DFT results

| Formula | Symmetry | Method | Result |
|---|---|---|---|
| Zr2AgGa | Fm-3m | r2SCAN | closest Zr–Ag contact distance 2.93 Å; closest Zr–Ga contact distance 2.93 Å |
| PbCuSF | P4/nmm | r2SCAN | closest Cu–S contact distance 2.41 Å; closest Pb–F contact distance 2.51 Å |